Ag2CoAlF7 [Imma] | r2SCAN+rVV10 | highest spin moment of any atom: 2.704 μ_B
Ni6AuAg3In2 [P3m1], neutral antisite Au on the In sublattice (13-fold site), 36-atom simulation cell, with respect to the elemental phases | r²SCAN | energy of formation: 0.4 eV
IrNi5 [Amm2], neutral Ni vacancy (site 3 of 5), supercell of 36 atoms, under nickel-rich conditions | PBEsol | energy of formation: 1.5 eV
Zr2NbTi3Ge2Si [Amm2] | PBEsol | density of states N(E) averaged over approximately EF ± 0.4 eV: 0.503 states/eV per atom | mixing energy relative to Zr3Ti3Ge2Si and Nb3Ti3Ge2Si in the P-62m structure: -9.252 meV atom⁻¹
Rb2KOCl [Cmcm], (110) surface, 7.9 Å film | optPBE-vdW | ionization energy: 2.3 eV
Y8ZnAl2 [P-1], Sr on the Y site (next to 2 Al, 10 Y and 1 Zn), 1 in every 24 substituted | HSE06 | density of states N(E) averaged over approximately EF ± 0.4 eV: 0.763 states/eV per atom
V2CS2 [R-3m], Bi on the S site, 1 in every 14 substituted | vdW-DF3-opt1 | density of states N(E) averaged over approximately EF ± 0.4 eV: 0.414 states/eV per atom
Ti4NiPt [P4/mmm] | PBEsol | average volume per atom: 15 Å³/atom
GaAl2As3(10-10) surface [P6_3mc], 3.5 Å thick film | PBEsol+D3(BJ) | electron affinity χ: 3.3 eV
NaScPb2O6 [R3], neutral Sc interstitial, 30-atom simulation cell, with respect to the elemental phases | HSE06 (remark: doubtful: it includes the strain energy of another functional's geometry) | energy of formation: -6.0 eV
Sc3NiAu2 [P-3m1] | SevenNet-0 (machine-learned potential) (remark: without LO-TO splitting) | ω_max(Γ): 186 cm^-1
VMo2O8 [P-3m1] | LDA | calculated bandgap energy: 0.0 eV
ScZr5Ru4(101) surface [P4/mmm], 12.7 Å thick film | SG4 (remark: doubtful: it includes the strain energy of another functional's geometry) | surface energy γ: 2.4 J/m^2
ordered PbSe0.25Te0.75 [Pmmm], neutral O at an interstitial site, cell size N_atoms = 32 | AM05 | calculated largest energy gap near the Fermi level: 0.481 eV | calculated E_LUMO − E_HOMO: 0.481 eV
Zn3Ta2O8 [C2/c], Hg on the Zn site (site 2 of 2), 1 in every 6 substituted | LDA (remark: doubtful: it includes the strain energy of another functional's geometry) | substitution energy: 2.9 eV
YIr2GaSi [P4/nmm] | PET-OMat-S (machine-learned potential) | average volume per atom: 17 Å³/atom
NbMoN(100) surface [P4/nmm], 9.2 Å thick film | HSE06 | calculated bandgap energy: 0.0 eV
MgCd3S3Se [Cm], (010) surface, 8.3 Å film | HSE06 | average nearest-neighbor distance: 2.467 Å | film thickness (nucleus to nucleus): 6.948 Å | shortest interatomic distance d_min: 2.380 Å
SrLaVO4 [Cmcm] | PBEsol | average volume per atom: 13 Å³/atom
TaMo7 [R-3m] | PET-OMat-S (machine-learned potential) | ΔEf: -0.1 eV/atom
Ca2Pt3AlSi4 [C222], Ni on the Pt site (4-fold site), 1 in every 9 substituted | r²SCAN | unit cell dimension a: 5.779 Å | b: 5.802 Å | c lattice constant: 10.34 Å | average distance from the dopant site to its 4 nearest neighbors: 2.452 Å | relative change in volume per atom: -0.759 %
2H-chromium disulfide [P6_3/mmc], Al on the Cr site, 1 in every 8 substituted | rVV10 | net magnetic moment of the simulation cell (spin only): 2.949 μ_B | highest spin moment of any atom: 0.978 μ_B
Hf5Nb3CN7 [Pm], neutral Nb vacancy (site 3 of 3), 32-atom simulation cell, with respect to the elemental phases | HSE06 (remark: doubtful: it includes the strain energy of another functional's geometry) | energy of formation: 0.5 eV
IrIn2(101) surface [I4/mcm], 10.7 Å thick film | HSE03+SOC | calculated bandgap energy: 0.0 eV
Sr4CaS5 [I4/mmm], neutral H interstitial, 30-atom cell, from the pure elements | r²SCAN | energy of formation: 2.0 eV
U2Co3Si(10-10) surface [P6_3/mmc], 4.4 Å thick film | optPBE-vdW | vacuum work function: 3.7 eV
LaRu2Sb2 [P4/nmm] | HSE06 | density of states N(E) averaged over approximately EF ± 0.4 eV: 0.473 states/eV per atom
ZrNb3CN3 [P3m1], neutral C vacancy, 32-atom cell, from the pure elements | PET-OMAD-S (machine-learned potential) | energy of formation: 1.2 eV
ordered Ba0.5Sr0.25Ca0.25 [F-43m] | PET-MAD-S 1.6 (machine-learned potential) | VRH shear modulus G: 5.07 GPa | Young's modulus E in the Hill approximation: 13.13 GPa | C11: 12.24 GPa | C12: 9.89 GPa | C44: 11.85 GPa | νH: 0.295
FeCuO [P4/nmm] | rVV10+SOC (remark: not the ground state) | density of states N(E) averaged over approximately EF ± 0.2 eV: 0.742 states/eV per atom | highest spin moment of any atom: 3.147 μ_B | maximum absolute site-resolved orbital moment m_orb: 0.042 μ_B
Ba2Zn3In4Sn [P-4m2], neutral In vacancy (site 1 of 3), cell size N_atoms = 30 | HSE06 | density of states N(E) averaged over approximately EF ± 0.4 eV: 0.329 states/eV per atom
RhPdAs(10-10) surface [P-62m], 5.6 Å thick film | HSE06 | calculated bandgap energy: 0.0 eV